First-principles data

Crystal	Space group	Method	Remark	Mixing enthalpy with respect to C2/m IrI3 and C2/m IrBr3 [meV/atom]
IrIBr2	C2	HSE06	doubtful: it includes the strain energy of another functional's geometry	7.799